Calculated properties

Calculations on the (010) facet of AcTaO4 (actinium tantalum oxide) (#36) with r2SCAN meta-GGA yield a surface energy of 0.7 J/m2.
Calculations on the (11-21) facet of tungsten semicarbide (W2C) (#162) with r2SCAN meta-GGA yield a surface energy of 2.5 J/m2.